## CaCu2As2 (P-3m1), with the lattice vectors of CaMn2As2
r²SCAN results
calculated band gap: 0.00 eV

## ordered Mo0.75W0.25O3 (P1), +3% equibiaxial strain in (001), other strain components zero
HSE06 results
calculated band gap: 2.92 eV